Calculated properties

1. TiRu3RhAl3 [P4mm], (110) slab, 4.2 Å film: PBEsol γ_surf 2.6 J m-2
2. Hf3Co2Au3 [P-62m], (10-10) surface, 6.0 Å film: PBEsol+DMFT computed electronic band gap 0.0 eV
3. ScPd5Te [P4/mmm], neutral scandium vacancy, 28-atom cell: PBEsol DOS within ~0.4 eV of EF 0.349 states/eV per atom
4. In2Al4P3Sb3 [P3m1], zinc replacing indium (next to 3 P and 1 Sb), 1 in 8: r2SCAN0 (remark: doubtful) total magnetic moment per cell 0.000 μ_B, highest spin magnetic moment among all atomic sites 0.000 μ_B
5. InSn [Pmmn], (001) slab, 13.4 Å film: r2SCAN computed electronic band gap 0.0 eV; vs expt.: bulk InSn (phase not stated): band gap 0 eV (a metal, no gap)
6. Hf2Ta3Si4 [P21/c]: HSE06 (remark: doubtful: it includes the strain energy of another functional's geometry) ΔHf -0.9 eV/atom
7. CsTlZn2Sb2 [P-3m1], (11-20) slab, 9.0 Å film: vdW-DF3-opt1 electron affinity 2.9 eV
8. Ta3Mo [C2/m], (100) slab, 4.6 Å film: PBEsol+DMFT computed electronic band gap 0.0 eV
9. BaZnGa [P63/mmc], (11-20) slab, 4.4 Å film: rev-vdW-DF2 computed electronic band gap 0.0 eV
10. ordered SrHf0.75Zr0.25O3 [P-1], phosphorus replacing oxygen (site 6 of 6), 1 in 24: HSE06 (remark: doubtful: two programs disagree under PBEsol) substitutional energy 7.8 eV
11. FePt4Pd4 [I4/mmm]: PBEsol minimum optical phonon frequency ω_min at the Γ point (imaginary modes negative) 96.14 cm-1
12. Mg4Pd2Ag3 [P-3m1], (10-10) slab, 3.9 Å film: HSE06 (remark: doubtful) DOS within ~0.2 eV of EF 0.249 states/eV per atom
13. BaYCo4P4 [P4/mmm]: HISS DOS within ~0.2 eV of EF 0.245 states/eV per atom
14. ZnAl2SnO6 [R3], neutral aluminum vacancy (site 1 of 2), 40-atom cell, from the pure elements: HSE06 (remark: doubtful: it includes the strain energy of another functional's geometry) E_form 12.8 eV
15. CoNi5Si6 [Pmm2], neutral nickel antisite on the cobalt site, 48-atom cell: r2SCAN average outward displacement of the defect's nearest neighbors 0.030 Å, largest atomic shift in the host crystal 0.038 Å
16. Mg3La4 [Cmmm], aluminum replacing magnesium, 1 in 12: PBEsol substitutional energy -0.5 eV